## gaseous SeOF3, name: trifluorooxoselenium
ωB97M-V//ωB97X-D3(BJ) results
adiabatic electron affinity Eea: 5.14 eV

## α-cristobalite SiO2(101) with 4.9 × 10¹⁴ F atoms per cm², ligand transfer F* + Zn(CH3)2 → CH3* + ZnF(CH3), which hands CH3 to a top Si atom (originally bonded to 3 O and 1 F), cell area 1.63 nm²
transition-state theory on HSE06-D3(BJ)//r2SCAN+rVV10 results
remark: r2SCAN+rVV10 missed its lab check on barriers
log10 of the reaction rate per free site (s⁻¹) from the gas at 1 Torr and 150 °C: -10.5
log10 of the reaction rate per free site (s⁻¹) from the gas at 1 Torr and 250 °C: -8.3
log10 of the reaction rate per free site (s⁻¹) from the gas at 1 Torr and 350 °C: -6.8
log10 of the first-order rate constant in s⁻¹ for reaction of the adsorbed reactant at 150 °C: -3.5
log10 of the first-order rate constant in s⁻¹ for reaction of the adsorbed reactant at 250 °C: -0.6
log10 of the first-order rate constant in s⁻¹ for reaction of the adsorbed reactant at 350 °C: 1.3